Q: What does LAK on r2SCAN geometries give for an O atom (bonded to 1 In, 1 Ga and 2 Zn; 2.89 Å from the defect) at an O vacancy holding one H (charge +1; as H on metal; the missing O was bonded to 2 Ga and 1 Zn; nearest metals Ga at 1.7 Å, Zn at 1.8 Å, Ga at 2.1 Å, Zn at 3.6 Å and In at 3.6 Å) in amorphous InGaZnO$_4$ generated with a cooling rate of 3 K/ps (remark: such values missed their lab check; a learned potential made the glass; includes a lasting rearrangement of the glass)?
A: The quadrupole coupling C_Q of ¹⁷O is -1.61 MHz.

Q: What does HSE06 on r2SCAN geometries give for an O atom (bonded to 2 In and 2 Zn; 3.16 Å from the defect) at an O vacancy (charge 0; the missing O was bonded to 3 In; nearest metals In at 1.8 Å, In at 1.9 Å, In at 2.3 Å, Zn at 3.1 Å and Zn at 3.2 Å) in non-crystalline In-Zn oxide of metal composition In:Zn = 1:5 (remark: such values missed their lab check; a learned potential made the glass)?
A: The quadrupole coupling C_Q of ¹⁷O is -2.89 MHz.

Q: What does r2SCAN give for an O atom (bonded to 1 In, 2 Ga and 1 Zn; to 1 In, 1 Ga and 1 Zn without the defect; 2.39 Å from the defect) at interstitial H (charge -1; as H on metal; nearest metals Ga at 1.7 Å, Zn at 1.7 Å, Ga at 2.5 Å, Zn at 2.7 Å and Ga at 3.0 Å) in amorphous oxide with a metal composition of In:Ga:Zn = 1:2:1 (remark: such values missed their lab check; a learned potential made the glass; usually not the lowest form at this charge; includes a lasting rearrangement of the glass)?
A: The quadrupole coupling C_Q of ¹⁷O is -2.56 MHz and the field-gradient asymmetry η is 0.31.